With harmonic transition-state theory on rev-vdW-DF2, we obtain for the reaction N2H4* + Br* → NH2NH* + HBr* on Mo(110) precovered with 3.6 Br per nm² (1.12 nm² cell) (remark: this method missed its lab check on clean surfaces' barriers) a log10 of the site-normalized forward rate constant in s⁻¹ at unit coverages, 200 °C of -6.3, a log10 of the site-normalized forward rate constant in s⁻¹ at unit coverages, 300 °C of -2.8, a log10 of the site-normalized forward rate constant in s⁻¹ at unit coverages, 400 °C of -0.3 and a log10 of the reverse rate constant in s⁻¹ at 300 °C, per site at unit coverages of 7.1. Calculations on an O atom (bonded to 1 In, 1 Ga and 1 Zn at 1.89 to 2.06 Å) in amorphous indium gallium zinc oxide with an atomic ratio of In:Ga:Zn = 1:1:2 (defect-free, quenched sample 6) with r2SCAN with semicore states (remark: such values missed their lab check; a learned potential made the glass) yield an electric quadrupole coupling constant C_Q of the O-17 nucleus of 3.56 MHz. Calculations on the reaction O-H* + MoO2Cl2 → O-MoO2Cl* + HCl at a full inhibitor layer of isopropanol (bound by iPrOH + OH* → C3H7O* + H2O; 3.6 per nm²), less one molecule per cell, on OH-terminated amorphous Al2O3 (7.2 OH nm⁻²) (1.11 nm² cell) with rev-vdW-DF2//r2SCAN+rVV10 (remark: not checked against measurements; one patch of a glass that a learned potential made; the slab has a lower form) yield an apparent activation energy relative to the separated reactants of 0.02 eV, an activation barrier from the adsorbed state of 1.04 eV, an energy change of reaction from isolated reactants to adsorbed products of -0.36 eV and an energy of the separated products relative to the separated reactants of -0.18 eV. Calculations on (10-10) cleavage with Ga replacing Al atoms at the fracture plane in AlN [No. 186] (wurtzite structure, 1.62 Ga per nm² or 1 per 4 primitive cells of the plane, neutral cell, cut between atomic planes 1.79 Å apart, with Al and N outermost on both sides) with r2SCAN+rVV10 on r2SCAN geometries (remark: not checked against measurements) yield a change in unrelaxed cleavage energy per Ga atom with respect to the pristine crystal of -0.43 eV, a critical stress σ_c for rigid cleavage, estimated at the r²SCAN peak-stress opening of 44.9 GPa and an estimated change in peak cohesive stress (σ_max − σ_max,pure)/σ_max,pure at the r2SCAN peak-traction opening of -0.9 %. Calculations on an ordered monolayer of the thiol C10H5F17S (R-SH → RS* + ½ H2, R = 1H,1H,2H,2H-perfluorodecyl) on clean ruthenium (0001) surface with BEEF-vdW on rev-vdW-DF2 geometries (remark: this kind of calculation missed its lab check) yield a most stable coverage by energy per molecule (among 2.27, 2.65 and 3.17) of 2.65 molecules/nm². Calculations on HCN* on Al/Sc-terminated Al3Sc(111) with detailed balance with unit sticking on RPBE//rev-vdW-DF2 (remark: the same calculation in rev-vdW-DF2 missed its lab check on binding energies) yield a desorption rate constant at 200 °C, log10(k/s⁻¹) of 7.7, a desorption rate constant at 300 °C, log10(k/s⁻¹) of 9.3 and a desorption rate constant at 400 °C, log10(k/s⁻¹) of 10.4. Calculations on gaseous Ru(C6H6) (name: (benzene)ruthenium) with ωB97X-D3(BJ) yield a Hirshfeld charge on Ru of 0.19 e, a Hirshfeld charge on the benzene ligand of -0.19 e, a spin population (Hirshfeld) of the ruthenium atom of 1.89 and a Hirshfeld spin population on the benzene ligand of 0.11. With B2GP-PLYP-D3(BJ)//ωB97X-D3(BJ), we obtain for gaseous WCpH (name: (cyclopentadienyl)hydridotungsten) a relative electronic energy of the quintet state (triplet = 0) of 0.43 eV.